rev-vdW-DF2 predicts that the reaction CH3C(CH2)CHC(CH3)CH2O* → dmpd* + O* on Ru(10-11) (dmpd: 2,4-dimethylpentadienyl) (remark: this method missed its lab check) has an energy barrier for the surface reaction from the adsorbed initial state of 0.64 eV.